## cubic Ga3RuBa (Pm-3m), (310)-oriented surface
r2SCAN results
surface energy: 1.06 J/m2

## trigonal PtPd2 (P-3m1), (10-10)-oriented surface
r2SCAN results
surface energy: 1.81 J/m2